Computed values

At the LAK on r2SCAN geometries level, an In atom (bonded to 5 O; 2.84 Å from the defect) at an O vacancy holding one H (charge +1; as H on metal; the missing O was bonded to 1 In and 2 Zn; nearest metals Zn at 1.8 Å, Zn at 1.9 Å, In at 2.8 Å, Zn at 2.8 Å and Zn at 3.3 Å) in In-Ga-Zn oxide (amorphous, 1:1:2 metal atomic ratio) (remark: such values missed their lab check, which had only other elements; a learned potential made the glass) shows a ¹¹⁵In quadrupolar coupling constant C_Q of -453 MHz.

According to HSE06 on r2SCAN geometries, an In atom (neighbours O at 2.06, 2.12, 2.14, 2.14 and 2.17 Å; nearest metal Ga at 2.87 Å; 2.61 Å from the defect) at interstitial H (charge +1; as a hydroxyl; nearest metals Zn at 2.5 Å, In at 2.6 Å, In at 2.9 Å, In at 3.1 Å and Ga at 3.2 Å) in In-Ga-Zn oxide (amorphous, 4:2:3 metal atomic ratio) (remark: such values missed their lab check, which had only other elements; a learned potential made the glass) has a ¹¹⁵In quadrupolar coupling constant C_Q of 290 MHz and an EFG tensor asymmetry of 0.54.